First-principles data

OFR2 gives HfPdTe4 [P-3m1] a formation energy from the elements of -0.60 eV/atom.
TPSS gives Ca2InPt [P4/mmm, no. 123] a formation energy from the elements of -0.62 eV/atom.